Computed values

Calculations on Sr₃Al₂Bi₄ (C2/c) with r2SCAN+rVV10 yield an elastic constant C46 of -0.4 GPa. With r2SCAN+rVV10, we obtain for In₂SiS₃ (P-1) an elastic constant C24 of -2.5 GPa, an elastic constant C25 of 0.6 GPa, an elastic constant C26 of -4.6 GPa, an elastic constant C34 of -0.3 GPa, an elastic constant C35 of 3.5 GPa and an elastic constant C36 of -0.1 GPa. Calculations on RbDyO2 (R-3m) with r2SCAN yield an elastic constant C11 of 200 GPa, an elastic constant C12 of 55.6 GPa, an elastic constant C13 of 36.7 GPa, an elastic constant C33 of 158 GPa, an elastic constant C44 of 34.3 GPa and an elastic constant C14 of 6.6 GPa. With r2SCAN, we obtain for CaRh4As3 (P4/mmm) an elastic constant C11 of 229 GPa, an elastic constant C12 of 107 GPa, an elastic constant C13 of 93.7 GPa, an elastic constant C33 of 166 GPa, an elastic constant C44 of 54.1 GPa and an elastic constant C66 of 93.1 GPa. Calculations on SrZnOSe (P6₃mc) with r2SCAN yield an elastic constant C11 of 113 GPa, an elastic constant C12 of 51.0 GPa, an elastic constant C13 of 38.8 GPa, an elastic constant C33 of 87.0 GPa and an elastic constant C44 of 30.9 GPa. Calculations on C14H20CuN4O12Zn (P-1) with r2SCAN+rVV10 yield an elastic constant C45 of -0.9 GPa, an elastic constant C46 of 2.5 GPa and an elastic constant C56 of -0.4 GPa. With r2SCAN, we obtain for Hf₆CN₅ (C2/m) an elastic constant C11 of 496 GPa, an elastic constant C12 of 151 GPa, an elastic constant C13 of 170 GPa, an elastic constant C22 of 496 GPa, an elastic constant C23 of 176 GPa and an elastic constant C33 of 471 GPa. Calculations on C₆H₆ClO₂PSn (P-1) with r2SCAN+rVV10 yield an elastic constant C44 of 10.3 GPa, an elastic constant C55 of 3.3 GPa, an elastic constant C66 of 8.9 GPa, an elastic constant C14 of 1.0 GPa, an elastic constant C15 of 1.2 GPa and an elastic constant C16 of -0.3 GPa. With r2SCAN, we obtain for Y₂ZnIn (P4/mmm) an elastic constant C11 of 93.9 GPa, an elastic constant C12 of 47.4 GPa, an elastic constant C13 of 51.3 GPa, an elastic constant C33 of 92.8 GPa, an elastic constant C44 of 56.7 GPa and an elastic constant C66 of 53.6 GPa. Calculations on Pd₆SnSb₂ (P-62m) with r2SCAN yield an elastic constant C11 of 214 GPa, an elastic constant C12 of 139 GPa, an elastic constant C13 of 118 GPa, an elastic constant C33 of 142 GPa and an elastic constant C44 of 42.8 GPa. Calculations on Cu₃Al (Pmmn) with r2SCAN yield an elastic constant C11 of 282 GPa, an elastic constant C12 of 80.4 GPa, an elastic constant C13 of 97.7 GPa, an elastic constant C22 of 221 GPa, an elastic constant C23 of 150 GPa and an elastic constant C33 of 211 GPa. With r2SCAN+rVV10, we obtain for MnGaAlSe4 (I-4) an elastic constant C11 of 57.4 GPa, an elastic constant C12 of 27.2 GPa, an elastic constant C13 of 35.8 GPa, an elastic constant C33 of 62.1 GPa, an elastic constant C44 of 32.7 GPa and an elastic constant C66 of 26.7 GPa. With r2SCAN, we obtain for KFeUS₃ (Cmcm) an elastic constant C44 of 2.5 GPa, an elastic constant C55 of 28.1 GPa and an elastic constant C66 of 20.3 GPa. Calculations on Cr(PO₄)F (C2/c) with r2SCAN+U yield an elastic constant C46 of -12.5 GPa. Calculations on Ba₃Ga₂N₄ (C2/c) with r2SCAN yield an elastic constant C11 of 110 GPa, an elastic constant C12 of 50.1 GPa, an elastic constant C13 of 53.8 GPa, an elastic constant C22 of 146 GPa, an elastic constant C23 of 55.1 GPa and an elastic constant C33 of 122 GPa. With r2SCAN, we obtain for Mg₅AgAu₄ (P4/mmm) an elastic constant C11 of 109 GPa, an elastic constant C12 of 77.5 GPa, an elastic constant C13 of 77.3 GPa, an elastic constant C33 of 105 GPa, an elastic constant C44 of 56.6 GPa and an elastic constant C66 of 56.8 GPa. Calculations on NaAlSi₂O₆ jadeite with r2SCAN yield an elastic constant C44 of 98.7 GPa, an elastic constant C55 of 69.9 GPa, an elastic constant C66 of 88.3 GPa, an elastic constant C15 of 26.5 GPa, an elastic constant C25 of 15.2 GPa and an elastic constant C35 of 1.1 GPa. With r2SCAN, we obtain for Cu₃InCr₈S₁₆ (R3m) an elastic constant C11 of 151 GPa, an elastic constant C12 of 70.2 GPa, an elastic constant C13 of 63.1 GPa, an elastic constant C33 of 156 GPa, an elastic constant C44 of 36.5 GPa and an elastic constant C14 of -4.8 GPa. Calculations on Sc₂ZrNiCu₂Al₃ (Amm2) with r2SCAN yield an elastic constant C11 of 137 GPa, an elastic constant C12 of 103 GPa, an elastic constant C13 of 108 GPa, an elastic constant C22 of 183 GPa, an elastic constant C23 of 65.8 GPa and an elastic constant C33 of 183 GPa. With r2SCAN, we obtain for Ca₃SiN₃F (C2/c) an elastic constant C46 of -2.0 GPa. With r2SCAN+rVV10, we obtain for C₁₆H₃₆Ag₂N₈O₈ (P-1) an elastic constant C45 of 0.2 GPa, an elastic constant C46 of 0.6 GPa and an elastic constant C56 of 0.0 GPa. With r2SCAN+rVV10, we obtain for C₂₁H₁₉P (P1) an elastic constant C24 of -1.9 GPa, an elastic constant C25 of 0.7 GPa, an elastic constant C26 of 1.5 GPa, an elastic constant C34 of 6.1 GPa, an elastic constant C35 of -2.7 GPa and an elastic constant C36 of -1.7 GPa. Calculations on Bi₃(Se₂O₅)(SeO₃)₃F (P2₁) with r2SCAN yield an elastic constant C46 of -1.5 GPa. Calculations on C₁₄H₁₆CoN₆O₄S₂ (P-1) with r2SCAN+rVV10 yield an elastic constant C24 of -1.3 GPa, an elastic constant C25 of 2.1 GPa, an elastic constant C26 of -1.6 GPa, an elastic constant C34 of 4.2 GPa, an elastic constant C35 of -0.5 GPa and an elastic constant C36 of 2.8 GPa. With r2SCAN, we obtain for Zr₅Pb₃Te (P6₃/mcm) an elastic constant C11 of 195 GPa, an elastic constant C12 of 74.1 GPa, an elastic constant C13 of 58.4 GPa, an elastic constant C33 of 155 GPa and an elastic constant C44 of 53.2 GPa. Calculations on Pt₃Si (P2₁/m) with r2SCAN yield an elastic constant C46 of 3.4 GPa. Calculations on C₁₄H₁₂N₂O₂ (Pc) with r2SCAN+rVV10 yield an elastic constant C44 of 4.8 GPa, an elastic constant C55 of 8.3 GPa, an elastic constant C66 of 7.3 GPa, an elastic constant C15 of -2.6 GPa, an elastic constant C25 of 5.4 GPa and an elastic constant C35 of -1.7 GPa. Calculations on Zr₅Ge₃P (P6₃/mcm) with r2SCAN yield an elastic constant C11 of 278 GPa, an elastic constant C12 of 75.5 GPa, an elastic constant C13 of 77.6 GPa, an elastic constant C33 of 192 GPa and an elastic constant C44 of 87.1 GPa. Calculations on ReO3-type ScF₃ with r2SCAN yield an elastic constant C11 of 258 GPa, an elastic constant C12 of 18.8 GPa and an elastic constant C44 of 18.9 GPa. Calculations on ferrobustamite (Ca₅FeSi₆O₁₈) with r2SCAN+U yield an elastic constant C44 of 33.3 GPa, an elastic constant C55 of 46.7 GPa, an elastic constant C66 of 62.7 GPa, an elastic constant C14 of 1.4 GPa, an elastic constant C15 of -4.9 GPa and an elastic constant C16 of -0.5 GPa. With r2SCAN+U, we obtain for GeVMoO₆ (Pc) an elastic constant C11 of 322 GPa, an elastic constant C12 of 202 GPa, an elastic constant C13 of 178 GPa, an elastic constant C22 of 319 GPa, an elastic constant C23 of 177 GPa and an elastic constant C33 of 454 GPa. With r2SCAN, we obtain for Pd6Ag2B (Fm-3m) an elastic constant C11 of 197 GPa, an elastic constant C12 of 137 GPa and an elastic constant C44 of 52.9 GPa.